compound, functional, remark, result
Fd-3m YPt2(100) on P42/mbc PdSe(001), r2SCAN+rVV10, this method failed a lab check: work of separation, separation work 2.76 J/m²
tetragonal Ca4As2O (001)/tetragonal BPO4 (100), r2SCAN+rVV10, -, separation work 0.34 J/m²; closest atomic contact across the interface 2.45 Å; interface dipole 0.48 eV
I41/amd Sn(101) on I4/mcm V5Si3(101), r2SCAN+rVV10, -, separation work 2.71 J/m²; closest atomic contact across the interface 2.70 Å; work function of the film minus that of the substrate 0.21 eV
Pd (111) on top of Mo-terminated SrMoO3 (001), r2SCAN+rVV10, -, ideal work of separation (W_sep) 2.34 J/m²; work of adhesion (capped at twice the metal surface energy) 2.34 J/m²; angle of contact 76 °; separation between the metal and substrate slabs 2.05 Å
In (101) on top of polar orthorhombic hafnia-type ZrO2 (110), r2SCAN+rVV10, this method failed a lab check: a work of adhesion's change between two substrates, ideal work of separation (W_sep) 0.89 J/m²; work of adhesion (capped at twice the metal surface energy) 0.89 J/m²
orthorhombic La3TaO7 (001)/orthorhombic YAlO3 (001), r2SCAN+rVV10, -, separation work 2.07 J/m²; closest atomic contact across the interface 1.91 Å; interface dipole -1.21 eV
bcc Cr (110)/cubic NiAl (110), r2SCAN+rVV10, -, separation work 4.86 J/m²; closest atomic contact across the interface 2.55 Å; work function of the film minus that of the substrate 0.14 eV
P63mc ZnS(10-10) [4H polytype] on P-4m2 InGaP2(001) [zincblende (100)], r2SCAN+rVV10, -, separation work 0.66 J/m²; closest atomic contact across the interface 2.33 Å; interface dipole 0.49 eV
"tetragonal CdZnTe2 (112) [zincblende (110)]/cubic InAs (110), lattice match 2", r2SCAN+rVV10, -, separation work 1.06 J/m²; minimum atom–atom separation across the interface 2.43 Å; interface dipole 0.08 eV
cubic LaRh2 (110)/monoclinic Cu2GeSe3 (010), r2SCAN+rVV10, this method failed a lab check: work of separation, separation work 2.50 J/m²
Pm-3m FeCo(110) on P42/mnm RuO2(100), r2SCAN+rVV10, -, separation work 3.28 J/m²; closest atomic contact across the interface 1.90 Å
P63/mmc Zr(0001) on Pm-3m NiAl(110), r2SCAN+rVV10, -, separation work 3.71 J/m²; closest atomic contact across the interface 2.51 Å; work function of the film minus that of the substrate -0.49 eV
tetragonal Ta2Ni (110)/orthorhombic Si2N2O (010), r2SCAN+rVV10, this method failed a lab check: work of separation, separation work 3.91 J/m²
α-Ti3SiC2 (10-12)/rock-salt NdSb (100), r2SCAN+rVV10, -, separation work 1.52 J/m²; closest atomic contact across the interface 2.15 Å; work function of the film minus that of the substrate 0.56 eV
hexagonal TaB2 (0001)/InSe (0001) [P-6m2], r2SCAN+rVV10, this method failed a lab check: work of separation, separation work 1.86 J/m²
Pnma Sn2S3(001) on Pnma MgB4(100), r2SCAN+rVV10, -, separation work 0.46 J/m²; closest atomic contact across the interface 1.96 Å
cubic HoTl (110)/cubic BP (110), r2SCAN+rVV10, this method failed a lab check: work of separation, separation work 2.12 J/m²
P63/mmc Hf3Al3C5(0001) on Pm-3m RbMnF3(111), r2SCAN+rVV10, this method failed a lab check: work of separation, separation work 1.58 J/m²
orthorhombic PtGeSe (010)/cubic SrZrO3 (100), r2SCAN+rVV10, -, separation work 0.62 J/m²; closest atomic contact across the interface 2.97 Å; interface dipole 0.09 eV
ferroelectric orthorhombic ZrO2 (210)/monoclinic ScAl3N4 (010) [wurtzite (11-20)], r2SCAN+rVV10, -, separation work 2.00 J/m²; closest atomic contact across the interface 1.81 Å; interface dipole 0.09 eV
Al (111) on top of B-terminated MgB2 (10−14), r2SCAN+rVV10, -, ideal work of separation (W_sep) 1.56 J/m²; work of adhesion (capped at twice the metal surface energy) 1.56 J/m²; angle of contact 59 °; separation between the metal and substrate slabs 1.38 Å
Pm-3m YPt3(100) on Pnma Ca2Sn(001), r2SCAN+rVV10, this method failed a lab check: work of separation, separation work 3.10 J/m²
bcc Ta (110)/orthorhombic PdSe2 (001), r2SCAN+rVV10, this method failed a lab check: work of separation, separation work 3.09 J/m²
W (110) on top of WO3 (001), r2SCAN+rVV10, this method failed its lab check, ideal work of separation (W_sep) 1.86 J/m²; work of adhesion (capped at twice the metal surface energy) 1.86 J/m²; angle of contact 122 °